Calculated properties

When tetragonal KLaCo4P4 (#123) is calculated with PBEsol, the net magnetization is 0.00 μ_B/atom.

When tetragonal ThMnCoSb2 (#139) is calculated with r2SCAN, the net magnetization is 0.00 μ_B/atom.

When rhombohedral KZnCrF6 (#166) is calculated with r²SCAN+U, the net magnetization is 0.00 μ_B/atom.

We ran PBE on pyrophyllite dehydroxylate (Al2Si4O11) (P-1) and found that its net magnetization is 0.00 μ_B/atom.

We ran r2SCAN on cubic ThMnCo4 (#216) and found that its net magnetization is 1.54 μ_B/atom.

We ran r²SCAN+rVV10 on Hg2As2PBr (C2/c) and found that its net magnetization is 0.00 μ_B/atom.

We ran r²SCANh on rhombohedral ordered LaAs0.25P0.75 (#166) and found that its net magnetization is 0.00 μ_B/atom.

We ran PBE on cubic NaIn2AlF6 (#225) and found that its net magnetization is 0.00 μ_B/atom.

When WMnB2 (Pmc21) is calculated with PBE, the net magnetization is 0.00 μ_B/atom.

We ran r2SCAN on Ni5O8 (R-3m) and found that its net magnetization is 0.31 μ_B/atom.

When monoclinic Rb2KInF6 (#9) is calculated with r2SCAN, the net magnetization is 0.00 μ_B/atom.

We ran r2SCAN on Eu2NBr (P63/mmc) and found that its net magnetization is 3.50 μ_B/atom.

We ran r2SCAN on orthorhombic Re2Ni2Ir (#63) and found that its net magnetization is 0.00 μ_B/atom.

When monoclinic LiSi2BN4 (#7) is calculated with r2SCAN, the net magnetization is 0.00 μ_B/atom.

When orthorhombic Ra2ZnAs2 (#72) is calculated with r²SCAN+rVV10, the net magnetization is 0.00 μ_B/atom.

We ran r2SCAN on hexagonal Ti3Co3BP2 (#189) and found that its net magnetization is 0.00 μ_B/atom.

When monoclinic KAs2 (#12) is calculated with r²SCAN+rVV10, the net magnetization is 0.00 μ_B/atom.

When Cs2MnO3 (P21/m) is calculated with r²SCAN+U, the net magnetization is 0.00 μ_B/atom.

When monoclinic Li2FeCrO4 (#15) is calculated with PBE, the net magnetization is 0.00 μ_B/atom.

When monoclinic Cs2TlBiI6 (#12) is calculated with r²SCAN+rVV10, the net magnetization is 0.00 μ_B/atom.

We ran r²SCAN+rVV10 on cubic perovskite CsHgF3 (#221) and found that its net magnetization is 0.00 μ_B/atom.

When tetragonal ordered In0.5Al0.5S (#140) is calculated with r²SCAN+rVV10, the net magnetization is 0.00 μ_B/atom.

When monoclinic SrOsO2N (#10) is calculated with r2SCAN (remark: the magnetic order is undecided), the net magnetization is 0.00 μ_B/atom.

We ran r²SCAN+U+rVV10 on orthorhombic Ag2FeBr4 (#31) (remark: the magnetic order is undecided) and found that its net magnetization is 0.00 μ_B/atom.